DFT results

RhTe (P$\bar{3}$m1, No. 164) | DFT (PBEsol) | density: 8.15 g/cm³ | energy above competing phases: 196 meV/atom | states at Fermi level: 0.70 per eV per atom
Ca$_{12}$Te$_{4}$O$_{25}$ (P1, No. 1) | r2SCAN meta-GGA | energy above competing phases: 32 meV/atom
Ba$_{3}$MgSi$_{2}$O$_{8}$(0001) surface (P$\bar{3}$m1, No. 164) | r2SCAN meta-GGA | surface energy: 0.9 J/m²
Fe$_{4}$CoSiB$_{2}$ (I4/mcm, No. 140) | r2SCAN meta-GGA | calculated band gap: 0.0 eV